Within r2SCAN, LaY₅Sb₃As₃ [Cm] is found to have a volume of 28.2 Å³/atom.
Within PBEsol, As replacing Nb in A15 niobium-three-tin [Pm-3n] (1 in 24) is found to have a substitution energy of 0.00 eV.